Simulation summary

ωB97M-V/C-PCM//B3LYP-D4 run on acid hydrolysis of the Si–O bond in the SiO2 cluster model Si(OSiH3)F2-OSiH3 by aqueous H3O⁺, 2 further explicit waters, etchant at 1 mol/L, associative path (remark: this method missed its lab check; probably too high, as the hydronium must stay beside the bond) finished: Gibbs free energy change from the isolated reactants to the third transition state (coupled Si-O cleavage and H transfer) at 25 °C = 89.7 kJ mol⁻¹, relative free energy of the product complex (PC) at 25 °C, with the sum of the isolated reactants set to zero = 55.3 kJ mol⁻¹
r2SCAN-D4/SMD//B3LYP-D4 run on water-mediated cleavage of the Si-O bond of Si(C6H5)(OH)2-OSiH3 in the aqueous phase (cluster stand-in for a low-k film or silane monolayer), 3 further explicit waters, in pure water, associative path (remark: this method missed its lab check; in ωB97M-V/SMD it lies below a neighboring minimum, so is no barrier from that side) finished: Gibbs free energy change from the isolated reactants to the third transition state (coupled Si-O cleavage and H transfer) at 25 °C = 70.3 kJ mol⁻¹
ωB97M-V/C-PCM//B3LYP-D4 run on the aqueous oxidation of the Zn-S bond of Zn(OH)(H2O)2-SH (a cluster model of ZnS) by Br2, 3 further explicit waters, etchant at 1 mol/L, multistep oxidation (remark: this method missed its lab check; the vibrations don't confirm a saddle; includes the metal's uptake of water; the metal may hold too few waters) finished: ΔG(isolated reactants → TS3) at 25 °C with the Zn-Br bond forming in TS3 = -150.3 kJ mol⁻¹
PBE0-D3(BJ)/SMD//B3LYP-D4 run on the aqueous cleavage of the Ga-As bond of Ga(OH)2(H2O)-AsH2 (a cluster model of GaAs) by H3PO4, 4 further explicit waters, etchant at 1 mol/L, a path on which the metal first binds the new group (remark: this method missed its lab check; includes the metal's uptake of water; the metal may hold too few waters) finished: Gibbs free energy of TS3 (Ga-As bond cleavage) relative to the separated reactants at 25 °C = 7.0 kJ mol⁻¹
r2SCAN-D4/SMD//B3LYP-D4 run on rupture of the Si–H bond in SiH(OH)2-H on reaction with F⁻ in aqueous medium, 3 further explicit waters, etchant at 1 mol/L, associative path (remark: this method missed its lab check; in ωB97M-V/SMD it lies below a neighboring minimum, so is no barrier from that side) finished: relative Gibbs energy of the third transition state (hydrogen transfer, 25 °C, separated reactants = 0) = 25.3 kJ mol⁻¹
LC-ωPBE-D3(BJ)/SMD//B3LYP-D4 run on the aqueous cleavage of the Si-O bond of Si(OSi(OH)3)F2-OSi(OH)3 (a cluster model of SiO2) by water (helped by H3PO4), 3 further explicit waters, etchant at 1 mol/L, associative path (remark: this method missed its lab check; in ωB97M-V/SMD it lies below a neighboring minimum, so is no barrier from that side) finished: relative Gibbs energy of the third transition state (hydrogen transfer, 25 °C, separated reactants = 0) = 29.1 kJ mol⁻¹
LC-ωPBE-D3(BJ)/SMD//B3LYP-D4 run on HF2⁻-mediated Si–O bond scission in the SiO2 model cluster Si(OSiH3)F2-OSiH3 in water, 2 further explicit waters, etchant at 1 mol/L, associative path (remark: this method missed its lab check; in ωB97M-V/SMD it lies below a neighboring minimum, so is no barrier from that side) finished: relative Gibbs energy of the third transition state (hydrogen transfer, 25 °C, separated reactants = 0) = 23.9 kJ mol⁻¹
LC-ωPBE-D3(BJ)/SMD//B3LYP-D4 run on aqueous cleavage of the Si-O bond of SiF-O at a corner of the prism Si6O9, on the edge between its two triangles, whose other corners bear H (a cluster model of SiO2) by acid hydrolysis with H3O⁺, 3 further explicit waters, etchant at 1 mol/L, associative path (remark: this method missed its lab check; in ωB97M-V/SMD it lies below a neighboring minimum, so is no barrier from that side; probably too high, as the hydronium must stay beside the bond) finished: relative Gibbs energy of the third transition state (hydrogen transfer, 25 °C, separated reactants = 0) = 89.4 kJ mol⁻¹
ωB97M-V/C-PCM//B3LYP-D4 run on H3PO4-induced splitting of WO2(OH)-OWO2OH (WO3 model cluster) at its W–O bond under aqueous conditions, no further explicit waters, etchant at 1 mol/L, a path on which the metal first binds the new group (remark: this method missed its lab check; in ωB97M-V/SMD it lies below a neighboring minimum, so is no barrier from that side; includes the metal's uptake of water; the metal may hold too few waters; forms with a further bridge, which can be much lower, were left out) finished: Gibbs free energy of TS3 (W-O bond cleavage) relative to the separated reactants at 25 °C = -1.3 kJ mol⁻¹
ωB97M-V/SMD//B3LYP-D4 run on Si–N bond cleavage by aqueous HF2⁻ in the silicon nitride cluster model Si(NH2)2(OH)-NHSiH3, no further explicit waters, etchant at 1 mol/L, associative path (remark: this method missed its lab check; in ωB97M-V/SMD it lies below a neighboring minimum, so is no barrier from that side; with so few waters the separated reactants lie too high, so the etchant seems too reactive) finished: Gibbs free energy of TS3 (Si-N bond cleavage) relative to the separated reactants at 25 °C = 14.2 kJ mol⁻¹
LC-ωPBE-D3(BJ)/SMD//B3LYP-D4 run on Zn-O bond cleavage in Zn(OH)(H2O)2-OGa(OH)2(H2O) (a cluster model for In, Ga, Zn or Sn oxides such as IGZO or ITO) by HF2⁻ in aqueous solution, 3 further explicit waters, etchant at 1 mol/L, a path on which the metal first binds the new group (remark: this method missed its lab check; in ωB97M-V/SMD it lies below a neighboring minimum, so is no barrier from that side; includes the metal's uptake of water; the metal may hold too few waters; forms with a further bridge, which can be much lower, were left out) finished: Gibbs free energy of TS3 (Zn-O bond cleavage) relative to the separated reactants at 25 °C = 2.2 kJ mol⁻¹
ωB97M-V/C-PCM//B3LYP-D4 run on the aqueous cleavage of the Si-Si bond of Si(SiH3)(OH)2-SiH3 (a cluster model of silicon) by F⁻, 4 further explicit waters, etchant at 1 mol/L, associative path (remark: this method missed its lab check; in ωB97M-V/SMD it lies below a neighboring minimum, so is no barrier from that side) finished: relative Gibbs energy of the third transition state (hydrogen transfer, 25 °C, separated reactants = 0) = 12.8 kJ mol⁻¹
ωB97M-V/SMD//B3LYP-D4 run on aqueous cleavage of the Si-H bond of Si-H at a corner of a ten-atom cage cut from silicon and capped with H, as on a (111) face (a cluster model of silicon) by OH⁻ with N(CH3)4⁺, 3 further explicit waters, etchant at 1 mol/L, its parts already together, associative path (remark: this method missed its lab check; in ωB97M-V/SMD it lies below a neighboring minimum, so is no barrier from that side) finished: relative Gibbs energy of the third transition state (hydrogen transfer, 25 °C, separated reactants = 0) = 51.3 kJ mol⁻¹
ωB97M-V/C-PCM//B3LYP-D4 run on Si–N bond cleavage by aqueous OH⁻ in the silicon nitride cluster model SiF3-NHSiH3, 4 further explicit waters, etchant at 1 mol/L, associative path (remark: this method missed its lab check; in ωB97M-V/SMD it lies below a neighboring minimum, so is no barrier from that side) finished: relative Gibbs energy of the third transition state (hydrogen transfer, 25 °C, separated reactants = 0) = -26.9 kJ mol⁻¹, ΔG_TS4 relative to the sum of the isolated reactants (Si-N scission, T = 25 °C) = -40.4 kJ mol⁻¹
ωB97M-V/SMD//B3LYP-D4 run on the aqueous oxidation of the Ga-P bond of Ga(OH)2(H2O)-PH2 (a cluster model of GaP) by H2O2, 1 further explicit water, etchant at 1 mol/L, multistep oxidation (remark: this method missed its lab check; probably too high, as this functional overestimates saddles with a long O-O bond; includes the metal's uptake of water; the metal may hold too few waters) finished: third-transition-state Gibbs energy measured from the separated reactants, for formation of the P-O bond, breaking of the Ga-P and O-O bonds and transfer of H, 25 °C = 101.3 kJ mol⁻¹
r2SCAN-D4/SMD//B3LYP-D4 run on Si–N scission of a water-solvated silicon nitride cluster (Si(OH)F2-NHSiH3) by H3PO4 in combination with the H3O⁺ cation, 3 further explicit waters, etchant at 1 mol/L, its parts already together, associative path (remark: this method missed its lab check; no saddle was found, so a constrained structure stands in for it) finished: Gibbs free energy of TS3 (Si-N bond cleavage) relative to the separated reactants at 25 °C = 15.9 kJ mol⁻¹